Calculated properties

β-Si3N4 in P63/m, vacancy of Si next to interstitial O, charge +3, spin 1/2, about C1 symmetry, nucleus: N with 1 O at 1.41 Å and 2 Si at 1.72 to 1.74 Å, 2.26 Å from the atom with the most spin
functional: PBEsol on HSE06 geometries
isotropic ¹⁴N hfcc: 6.33 MHz
¹⁴N anisotropic hyperfine constant b (A∥ = a + 2b): 1.22 MHz
e²Qq/h (¹⁴N): 7.38 MHz
N↑ − N↓ in the atom's Voronoi cell: 0.016 electrons